Simulation summary

Calculations on the etch step (*O)2SiF2 + HBr(g) → (*O)SiBrF2 + *OH (HBr breaking the Si-O back bond) on α-quartz SiO2(0001) with 9.7 geminal silanols per nm² (1.44 nm² cell) with RPBE//r2SCAN+rVV10 (remark: r2SCAN+rVV10 missed its lab check on barriers) yield a ΔE‡ relative to the adsorbed reactants of 1.92 eV, a transition-state energy minus the sum of the isolated reactant energies of 1.79 eV and a reverse activation barrier of 0.59 eV.

With CCSD(T)//PBE0-D3(BJ), we obtain for the gas-phase reaction La(SMe)3 → La(SMe)2 + SMe (remark: not checked against measurements) a bond dissociation enthalpy at 298 K of 370.9 kJ/mol.

Calculations on interstitial O (O(i)) in indium aluminum nitride InAl7N8 (space group Cm, No. 8) (ordered alloy) with DFT-r2SCAN (remark: the spin is unsure; a lower state may be missing) yield a number of unpaired electrons (q = +1) of 1, a number of unpaired electrons (q = 0) of 0.0, a number of unpaired electrons (q = -2) of 0.0 and a local magnetic moment on the O atom in charge state +1, within its PAW sphere of 0.09 Bohr magnetons.

With r2SCAN+rVV10//rev-vdW-DF2, we obtain for CH3C(CH)O* + O* -> CH3C(C)O* + OH* on Rh (111) (remark: not checked against measurements; the slab's lower magnetic state isn't used) a ΔE of reaction with adsorbates at infinite separation of 0.20 eV.

Calculations on Au at the In position (Au(In)) in zinc-blende InP (space group F-43m, No. 216) (total magnetic moment 3 μB for q = +1 and 2 μB for q = 0) with HISS (remark: the spin is unsure; such values missed their lab check) yield a reorganization energy in charge state +1, from the optimized geometry of charge state 0 of 0.17 eV, a SHR in charge state +1, from the geometry of charge state 0 of 13, a ħΩ (charge +1, +1/0 configuration coordinate) of 11 meV, a reorganization energy in charge state 0, from the optimized geometry of charge state +1 of 0.18 eV, a SHR in charge state 0, from the geometry of charge state +1 of 13 and a ħΩ (charge 0, +1/0 configuration coordinate) of 12 meV.

Calculations on gaseous GaMe2(dmp) (name: (3-dimethylaminopropyl)dimethylgallium) with PBE0-D3(BJ)//ωB97X-D3(BJ) (remark: not checked against measurements) yield a vertical ionisation energy (VIE) of 8.14 eV and an adiabatic ionisation energy of 7.17 eV.

With rev-vdW-DF2, we obtain for surface-bound Mo(HBr)NBr on (001)-oriented, Mo/N-terminated beta-phase Mo2N (remark: some starts fell apart, so it may be short-lived) a nearest-neighbour distance from adsorbate Mo to surface Mo of 2.46 Å, a shortest Br–Mo bond length between adsorbate and surface of 2.67 Å, a shortest N–Mo bond length between adsorbate and surface of 2.08 Å, a maximum Mo-Br bond length within the adsorbate of 2.64 Å, a Br–H bond distance in the adsorbate of 1.49 Å and a Mo–N bond distance in the adsorbate of 1.80 Å.

With DFT-r2SCAN, we obtain for the titanium nitride TiN (space group Fm-3m, No. 225) (stretched along [210], otherwise unconstrained) (remark: not checked against measurements; approximate; only a few wavevectors were tested) a Cauchy stress at the first lattice instability (soft-phonon type) of 34.1 GPa and an engineering strain at which the crystal first becomes unstable in tension of 10.7 %.

With optB88-vdW//rev-vdW-DF2, we obtain for the reaction RuCp2* → Ru(cyclo[CCHCHCHCH])(Cp)* + H* on Ru(0001) precovered with 1.3 (Cp) per nm² (periodic surface cell of 1.59 square nanometres) (remark: the same calculation in rev-vdW-DF2 missed its lab check on clean surfaces' barriers; any barrier to entering the layer is left out) a TS energy vs. gas-phase reactant of -0.56 eV.

Calculations on the gas-phase reaction ZnMe(nBu) → ZnHMe + C4H8 (C4H8: 1-butene) with transition-state theory on ωB97M(2)//PBE0-D3(BJ) (remark: not checked against measurements) yield a log10 of the first-order rate coefficient at the high-pressure limit, in s⁻¹, at 200 °C of -7.8, a log10 of the first-order rate coefficient at the high-pressure limit, in s⁻¹, at 300 °C of -4.2 and a log10 of the first-order rate coefficient at the high-pressure limit, in s⁻¹, at 400 °C of -1.6.

With RPBE-D3//r2SCAN+rVV10, we obtain for NEt3 adsorbed on β-Si3N4(0001) with 6.0 NH2 and 6.0 NH per nm² (adsorbed without dissociation, 0.67/nm²) (remark: not checked against measurements) an adsorption energy, defined as E(adsorbate/surface) − E(surface) − E(free adsorbate) of -0.59 eV.

With DFT-r2SCAN, we obtain for Sc2Pt (space group Pnma) (r2SCAN structure, axes b < a < c) a vF (Fermi-surface average) of 2.05 ×10⁵ m/s.

With PBEsol (partly with r2SCAN force constants) + T-matrix and Boltzmann transport, we obtain for Ca at the In position (Ca(In)) in bixbyite In2O3 (space group Ia-3, No. 206) (indium site of C2 point symmetry, charge q = -1, scattering from mobile carriers omitted, [defect] = 1 × 10²⁶ m⁻³) (remark: the same calculation in r2SCAN missed its lab check on dopants that give free carriers; the defect's scattering is probably a little low) a κ_lat at 300 K with the defect modeled as a pure force-constant perturbation of 12.4 W/m-K.

Calculations on the aqueous equilibrium [YF3(H2O)4] ⇌ [YF3(OH)(H2O)2]⁻ + H2O + H⁺ with r2SCAN-D4/SMD//B3LYP-D4 with no outer waters and a literature proton hydration energy (remark: the same calculation in ωB97M-V/SMD missed its lab check; the method's mean absolute error on like measurements is 4.0 log units) yield a pKa value at 25 °C of 12.0.

Calculations on the aqueous cleavage of the Si-Si bond of SiH(OH)-SiH2 in the ring SiH(OH)(SiH2)3 (a cluster model of amorphous silicon) by F⁻ (3 additional explicit H₂O, etchant at 1 mol L⁻¹, associative reaction path) with DLPNO-CCSD(T)/CBS//B3LYP-D4 plus ωB97M-V/SMD solvation (remark: this method missed its lab check) yield a Gibbs free energy of the reactant complex relative to the separated reactants at 25 °C of 21.3 kJ/mol, a ΔG‡(TS1) vs. separated reactants (Si–F formation, 25 °C) of 41.9 kJ/mol, a Gibbs free energy of the first intermediate (adduct) relative to the separated reactants at 25 °C of 21.6 kJ/mol, a free energy of intermediate 2, with the bond cleaved and a new group on the centre, relative to the isolated reactants at 25 °C of -3.6 kJ/mol, a free energy of the H-transfer transition state TS3 relative to the isolated reactants at 25 °C of 8.4 kJ/mol and a Gibbs energy ΔG of the post-reactive complex relative to the reactants at infinite separation (25 °C) of -103.2 kJ/mol.

With PBE0-D3(BJ)//ωB97X-D3(BJ), we obtain for the gas-phase dissociation WEtF5 → WEtF4 + F (remark: not checked against measurements) a bond strength (BDE, 0 K) of 4.19 eV.

Calculations on the gas-phase dissociative electron attachment e⁻ + CH2(SiMe3)2 → (CH3)3SiCH2Si(CH2)(CH3)2⁻ + H (parent molecule: bis(trimethylsilyl)methane) with CCSD(T)//ωB97X-D3(BJ) (remark: not checked against measurements) yield a 0 K thermochemical threshold energy of 3.17 eV.

Calculations on interstitial Ta (Ta(i)) in 4H-SiC (4H polytype, charge +3, atom: Si with 3 C at 1.76 to 1.92 Å, 1 Ta at 2.27 Å and 1 Si at 2.62 Å, 2.3 Å from the defect) with HSE06 ΔSCF on r2SCAN geometries (remark: such values missed their lab check; the frozen core may make Si's shifts 10 to 20% too large) yield a ΔEB(Si 2p) relative to the same site in the perfect lattice of 0.97 eV and a ΔEB(Si 2p) relative to the perfect-crystal Si site average of 0.98 eV.

With rev-vdW-DF2, we obtain for an ordered monolayer of the sulfonic acid C6H6O3S (R-SO3H → RSO3* + H*, R = phenyl, H* on a surface anion) on unmodified Cu2O (111) surface (3.23 × 10¹⁴ molecules/cm², 1 per cell) (remark: this kind of calculation missed its lab check; such changes were mostly too negative; a non-stoichiometric surface may be more stable; includes a rearrangement of the surface) a coating-induced vacuum level shift without band bending of -1.01 eV.

Calculations on Ir single atom on free-standing 1L 1H-MoS2 with an opposite-face S divacancy at minimum separation, at 6% biaxial tensile strain with rev-vdW-DF2 on r2SCAN+rVV10 geometries (remark: the same calculation in r2SCAN+rVV10 missed its lab check) yield an E_ads at the most favorable site, referenced to the isolated atom, positive for binding of 8.16 eV and an energy at the top of the pass-through barrier, relative to the atom far from the sheet of -7.89 eV.

With DD-PBE0 on HSE06 geometries, we obtain for Ni at the Ga position (Ni(Ga)) in wurtzite GaN (charge -1, spin 1, about C1 symmetry, nucleus: N with 3 Ga at 1.91 Å and 1 Ni at 2.02 Å, 2.02 Å from the atom with the most spin) a ¹⁴N isotropic hyperfine coupling constant of 9.86 MHz, a ¹⁴N anisotropic hyperfine constant b (A∥ = a + 2b) of 2.02 MHz, a CQ(¹⁴N) of -0.65 MHz and a spin-up minus spin-down electron count in the atom's Voronoi cell of 0.074 electrons.

Calculations on intermetallic LiPt7 (space group Fm-3m, No. 225) (single-crystalline, specularity parameter p = 0, average over crystal orientations) with PBEsol + a Boltzmann size-effect model (remark: not checked against measurements; its bulk resistivity comes from a calculation that missed its lab check) yield a resistivity of a 5 nm wide square wire at 295 K of 19.9 μΩ-cm, a resistivity of a 10 nm wide square wire at 295 K of 14.5 μΩ-cm, a resistivity of a 20 nm wide square wire at 295 K of 11.8 μΩ-cm and a resistivity of a 50 nm wide square wire at 295 K of 10.2 μΩ-cm.

With r2SCAN-D4//ωB97X-D3(BJ), we obtain for the gas-phase dissociative ionization e⁻ + WEtF5 → WEtF4 + F⁺ + 2 e⁻ (remark: not checked against measurements) a 0 K thermochemical threshold energy of 22.13 eV.

With DFT-PBEsol, we obtain for m-phase ZrO2 (P21/c) with a germanium content of 6.25% of all cations (epitaxially strained to the (111) plane of the polar phase at -1% biaxial strain, in its own lowest-energy orientation, single Zr30Ge2O64 SQS) (remark: not checked against measurements; the monoclinic phase is strongly distorted) an εr^S (static, mean) of 24.5, a clamped out-of-plane static permittivity, long axis ≈55° and twofold axis ≈55° from the film normal, normal within its acute angle of 22.9, an average ion-clamped dielectric constant ε∞ of 5.27, a smallest principal static relative permittivity, strain-clamped of 17.8, an intermediate principal component of the static permittivity tensor (clamped) of 24.2 and a highest principal static relative permittivity at constant strain of 31.4.

Calculations on NH3 adsorbed on hydroxylated α-Al2O3(0001), with 5.1 terminal OH and 5.1 bridging OH per nm² (coverage 0.73 per nm², intact) with r2SCAN+rVV10 (remark: at best metastable, as a reacted form is lower in r2SCAN+rVV10; a bond of the surface opens) yield a sum of the net atomic Bader charges over the adsorbate of 0.03 e and an E_vac(after adsorption) − E_vac(before adsorption) of -0.98 eV.

Calculations on interstitial O in amorphous Ga2O3 (at a site where it rests at charge 0 as a peroxide ion, with O bonded to Ga at 1.92 Å, Ga at 2.08 Å, and O bonded to Ga at 1.89 Å, Ga at 2.10 Å, Fermi level at the conduction band minimum, against ½O2) with DFT-HSE06 (remark: a learned potential made the glass; not checked against measurements, and a related check on crystals missed; one site in one model; includes a lasting rearrangement of the glass) yield a ΔEf (charge -2) of -2.00 eV.

With DD-PBE0 on HSE06 geometries, we obtain for Mg at the Ti position (Mg(Ti)) in antiferrodistortive SrTiO3 (charge -1, spin 1/2, about C1 symmetry, nucleus: Mg with 6 O at 2.02 to 2.10 Å, part of the defect, 2.1 Å from the atom with the most spin) (remark: this charge is never the stable one; some of the distortion may be the host's own; the isotropic part lacks core polarization) an isotropic hyperfine constant a(²⁵Mg) of 0.64 MHz and an anisotropic ²⁵Mg hyperfine coupling constant b (A∥ = a + 2b) of -0.42 MHz.

With transition-state theory on optB88-vdW//r2SCAN+rVV10, we obtain for the reaction C4H9S* → C4H8 + SH* at a full inhibitor layer of butanethiol (bound by BuSH → C4H9S* + ½ H2; 6.1 per nm²) on clean Co(0001) (1.47 nm² periodic slab model) (remark: r2SCAN+rVV10 missed its lab check on layers' densities and losses; a higher saddle may lie on the way; with estimated vibrations) a log10(r_net / s⁻¹) per site at 150 °C, competing reactions neglected of -10.7, a log10(r_net / s⁻¹) per site at 250 °C, competing reactions neglected of -6.1, a log10(r_net / s⁻¹) per site at 350 °C, competing reactions neglected of -3.0 and a log10(r_net / s⁻¹) per site at 450 °C, competing reactions neglected of -0.8.

Calculations on a shorted capacitor of tetragonal (P4mm) BaTiO3 (001) between Rh-ended RhAl(001) electrodes (16 cation planes thick, ending in TiO2 below and BaO above, CsCl-type RhAl strained to fit the film, abrupt single-domain model, polarized toward the top interface, planes counted from the interface that the polarization points away from) with r2SCAN+rVV10 (remark: not checked against measurements; the electrode is strained by up to 5.7%) yield a LDOS at EF (cation plane 1) of 0.16 per eV per cation, a LDOS at EF (cation plane 2) of 0.0061 per eV per cation, a LDOS at EF (cation plane 3) of 0.0095 per eV per cation, a LDOS at EF (cation plane 4) of 0.00016 per eV per cation, a LDOS at EF (cation plane 5) of 0.00052 per eV per cation and a LDOS at EF (cation plane 6) of 6.9e-06 per eV per cation.

With CCSD(T)//ωB97X-D3(BJ), we obtain for the gas-phase dissociative ionization e⁻ + SiF3(SMe) → SiF2(SMe) + F⁺ + 2 e⁻ (remark: not checked against measurements) a 0 K thermochemical threshold energy of 24.25 eV.

With rev-vdW-DF2, we obtain for the reaction CHOH* → CH* + OH* on Si-terminated C49-TiSi2(021) (axes a < c < b) (remark: this method missed its lab check) a barrier height from the adsorbed reactant to the transition state of 0.66 eV.

With rev-vdW-DF2, we obtain for the reaction Mo(N(CH3)2)4* + O* → Mo(CH3NCH2)(N(CH3)2)3* + OH* on Mo(111) (remark: this method missed its lab check) a ΔE‡ from the separately adsorbed reactants of 0.73 eV.